Computed values

With r²SCAN, we obtain for an O atom (bonded to 3 In; 3.24 Å from the defect) at interstitial H (charge -1; as a hydroxyl; nearest metals Ga at 2.5 Å, Zn at 2.5 Å, In at 2.7 Å, Zn at 3.0 Å and In at 3.1 Å) in a-InGaZnO<sub>4</sub> at a low density of 5.24 g/cm³ (remark: such values missed their lab check; a learned potential made the glass; it may ionize in a larger cell; metals trap two of the electrons, and in HSE06 such forms are almost never as stable as charge +1; includes a lasting rearrangement of the glass) a ¹⁷O C_Q of 5.74 MHz and a η<sub>Q</sub> of 0.76.

With HSE06-D3(BJ)//r2SCAN+rVV10, we obtain for the reaction O-H* + MoF6 → O-MoF5* + HF at a full inhibitor layer of butylphosphonic acid (bound by BuPO3H2 + OH* → PC4H10O3* + H2O; 3.4 per nm²), less one molecule per cell, on amorphous SiO<sub>2</sub> with 4.1 OH/nm² (1.45 nm² of surface per supercell) (remark: not checked against measurements; one patch of a glass that a learned potential made; the slab has a lower form) a final-state energy with products adsorbed, relative to reactants at infinite separation of -0.02 eV.